| Formula | Space group | Case | Method | Remark | Result |
|---|---|---|---|---|---|
| Cd4 Se1 Te3 | Pc | neutral Te vacancy (VTe) (site 2 of 3), relative to the pure elements, supercell of 32 atoms | OFR2 | doubtful: it includes the strain energy of another functional's geometry | defect formation enthalpy ΔHf 2.51 eV |
| Bi2 Hg1(10-10) surface | P-3m1 | 3.9 Å thick film | v2-sregTM | - | average DOS within approximately ±0.2 eV of the Fermi level 0.478 states/eV per atom |
| Ba1 Pb3(0001) surface | R-3m | 22.6 Å thick film | PBEsol | - | work function φ 3.17 eV |
| Ru1 V1 W1 | P4/nmm | - | optB88-vdW | - | average DOS within approximately ±0.2 eV of the Fermi level 0.725 states/eV per atom |